Simulation summary

According to PBEsol, Ca2LaYGa4Si2Ge2 (C2/m) has a density of states within about 0.4 eV of the Fermi level of 0.362 states/eV per atom and an energy of mixing from Ca2LaYGa4Si4 and Ca2LaYGa4Ge4 in the C2/m structure of 3.157 meV/atom. At the vdW-DF-C09 level, neutral V(S) (site 2 of 4) in InGa3S4 (indium gallium sulfide) (R3m) (32-atom cell) shows a theoretical widest gap near the Fermi level of 0.777 eV and a theoretical gap between filled and empty levels of 0.777 eV. At the LDA level, Rh(Zr) (6-fold site) in hexagonal ZrO (P-62m) (1 in 18) shows a density of states within about 0.4 eV of the Fermi level of 0.244 states/eV per atom. According to PBEsol, Ba(La) in intermetallic LaIr3Pt2 (P6/mmm) (1 in 6) (remark: doubtful) has a substitution energy of 2.2 eV. According to r2SCANh, a neutral native vanadium interstitial in TlGeVCl6 (P312) (27-atom cell) has a theoretical widest gap near the Fermi level of 2.021 eV, a theoretical gap between filled and empty levels of 0.229 eV, a net spin moment of the cell of 11 μB and a largest spin moment on one atom of 2.516 μB. At the r2SCAN+D3(BJ)-ATM level, the (110) surface plane of Nb2O3 (niobium oxide) (C2/c) (8.8 Å film) shows a density of states within about 0.2 eV of the Fermi level of 0.339 states/eV per atom. At the GAM level, CsAgPbF6 (P312) shows a static dielectric constant of 6. At the MGGAC level, the intermetallic Y2ZrZn3(10-10) surface (P-3m1) (16.8 Å film) shows a density of states within about 0.2 eV of the Fermi level of 0.845 states/eV per atom. At the BEEF-vdW level, Sn14SiC (I-42m) shows a theoretical band gap of 0.0 eV. At the r2SCAN+D3(BJ)-ATM level, NbWSnS6 (niobium tungsten tin sulfide) (Cm) shows a formation energy of -0.8 eV per atom. At the HLE16 level, the CoSb2O6(10-10) surface (P-31m) (9.0 Å film) (remark: not the ground state) shows a net magnetic moment of 0.3 μB per atom. At the MACE-MPA-0 (machine-learned potential) level, the (010) surface plane of Ca5MgS6 (calcium magnesium sulfide) (C2/m) (5.9 Å film) shows a surface energy of 1.0 J/m². At the LDA level, a neutral S vacancy (site 5 of 5) in Hf2Zr2TaS10 (P-3m1) (45-atom cell) shows a density of states within about 0.4 eV of the Fermi level of 0.354 states/eV per atom. According to PBEsol, Cr(Rh) in L12 VRh3 (1 in 24) has a density of states within about 0.4 eV of the Fermi level of 0.761 states/eV per atom, a spin polarisation near the Fermi level of -0.16 %, a net spin moment of the cell of 1.1 μB and a largest spin moment on one atom of 1.116 μB. At the MACE-MPA-0 (machine-learned potential) level, Co7Ge3 (C2/m) shows a formation energy of -0.1 eV per atom. At the PBEsol level, neutral Ge(I) (next to 1 Ge and 2 Sr) in a sheet of SrGe2I6 (27-atom cell) shows an ionization potential of 5.2 eV. At the HSE06+D3(BJ) level, a freestanding sheet of WMo2S5Te (Cm) (1 layer) (remark: doubtful: it includes the strain energy of another functional's geometry) shows a formation energy of -0.8 eV per atom. According to r2SCAN, Sb(S) (site 4 of 4) in MgPb6S7 (magnesium lead sulfide) (P-1) (1 in 14) has a theoretical widest gap near the Fermi level of 0.768 eV and a theoretical gap between filled and empty levels of 0.000 eV. According to rMS-RPBEl, the intermetallic Cu3Sn(111) surface (Pm-3m) (4.4 Å film) (remark: doubtful: it includes the strain energy of another functional's geometry) has a surface energy of 0.8 J/m². At the HSE06 level, Al substituting for Hg (site 3 of 4) in Mg2Hg4Se3Te3 (P1) (1 in 12) shows a theoretical widest gap near the Fermi level of 0.512 eV and a theoretical gap between filled and empty levels of 0.000 eV. At the r2SCAN+D3(BJ) level, neutral Cl(i) in InSbCl6 (P312) (24-atom cell, from the pure elements) shows a formation energy of 1.2 eV. According to optB86b-vdW, intermetallic Mg8Bi (I4/mmm) (remark: doubtful: it includes the strain energy of another functional's geometry) has a formation energy of 0.0 eV per atom. According to r2SCAN+SOC, BaSc2S3 (P-3m1) has a volume of 21 Å³ per atom. At the HSE06 level, Pt substituting for Co in Ti4CoAl3 (Cm) (1 in 5) shows a substitution energy of -2.2 eV.